[DFT (r2SCAN)] hexagonal Au1 Ce1 Pb1 (P63/mmc): log moment slope with log volume = -0.46, hydrostatic bulk modulus = 55.0 GPa
[DFT (r2SCAN)] trigonal Bi1 O6 Sr1 Te1 (P-31c): log moment slope with log volume = -0.02, hydrostatic bulk modulus = 72.2 GPa